Calculations on the vapor-phase oxidative addition (OA) step Co(CO)2(NO) + CH3CH2I → Co(C2H5)I(CO)2(NO) with ωB97M-V//ωB97X-D3(BJ) (remark: this method missed its lab check on transition metals' reaction enthalpies; spin-contaminated; the path may end in a higher isomer of the product) yield an enthalpy change of the reaction at 298 K of -46.3 kJ mol⁻¹, a Gibbs free energy of reaction at 100 °C and 1 bar of 20.2 kJ mol⁻¹, a Gibbs free energy of reaction at 200 °C and 1 bar of 38.9 kJ mol⁻¹, a Gibbs free energy of reaction at 300 °C and 1 bar of 57.4 kJ mol⁻¹ and a Gibbs free energy of reaction at 400 °C and 1 bar of 75.9 kJ mol⁻¹.
With r2SCAN-D4//ωB97X-D3(BJ), we obtain for the homogeneous gas reaction in which WCl6 and Al(CH3)3 swap ligands to yield W(CH3)Cl5 and Al(CH3)2Cl (remark: not checked against measurements) an enthalpy change of the reaction at 298 K of -43.4 kJ mol⁻¹.
With RPBE//PBE0-D3(BJ), we obtain for the gas-phase reaction CHICO → CHCO + I a reaction enthalpy ΔrH at T = 298 K of 200.5 kJ mol⁻¹.
With rev-vdW-DF2//PBE0-D3(BJ), we obtain for the gas-phase reaction Co(tmeda)Cl2 → Co(tmeda)Cl + Cl (tmeda: tetramethylethylenediamine) (remark: not checked against measurements) a reaction enthalpy ΔrH at T = 298 K of 379.7 kJ mol⁻¹.
Calculations on the homogeneous gas reaction in which GeCl4 and SiH3N(CH3)2 swap ligands to yield GeCl3N(CH3)2 and SiH3Cl with r2SCAN-D4//ωB97X-D3(BJ) (remark: not checked against measurements) yield an enthalpy change of the reaction at 298 K of -11.6 kJ mol⁻¹.
Calculations on the gas-phase reaction IrCl3 + SiH4 → IrHCl2 + SiH3Cl with PBE0-D3(BJ) (remark: not checked against measurements) yield a reaction enthalpy ΔHr at T = 298 K of -98.2 kJ mol⁻¹ and a reaction entropy ΔSr (298 K, 1 bar) of 12 J/(mol K).
With r2SCAN-D4//PBE0-D3(BJ), we obtain for the gas-phase reaction Mn(Me-amd)2 + H2O → Mn(OH)(Me-amd) + HMe-amd (Me-amd: N,N'-dimethylacetamidinato) (remark: not checked against measurements) a reaction enthalpy ΔHr at T = 298 K of 38.1 kJ mol⁻¹.
With r2SCAN-D4//ωB97X-D3(BJ), we obtain for IrH(CO)4 + OH → Ir(CO)4 + H2O (abstraction, gas phase) (remark: the same calculation in ωB97M-V missed its lab check on transition metals' reaction enthalpies; strong spin-orbit coupling is left out) an enthalpy change of the reaction at 298 K of -185.3 kJ mol⁻¹.
With PBE0-D3(BJ), we obtain for the gas-phase reaction Mo(NEtMe)4 → MoH(NEtMe)3 + MeN=CHMe (remark: not checked against measurements; a ground state's spin is unsure) a reaction enthalpy ΔHr at T = 298 K of 154.6 kJ mol⁻¹ and a reaction entropy ΔSr (298 K, 1 bar) of 215 J/(mol K).
With CCSD(T)//PBE0-D3(BJ), we obtain for the gas-phase reaction TiCl3(NHtBu) → TiCl3(NH2) + Me2C=CH2 (remark: not checked against measurements) a reaction enthalpy ΔHr at T = 298 K of 89.9 kJ mol⁻¹.
Calculations on the gas-phase reaction Si3H8 → SiH3SiSiH3 + H2 with r2SCAN+rVV10//PBE0-D3(BJ) (remark: not checked against measurements) yield a reaction enthalpy ΔrH at T = 298 K of 237.6 kJ mol⁻¹.
Calculations on the gas-phase reaction MoEt6 + H2O → MoEt5(OH) + C2H6 with CCSD(T)//PBE0-D3(BJ) (remark: not checked against measurements) yield a reaction enthalpy ΔHr at T = 298 K of -128.8 kJ mol⁻¹.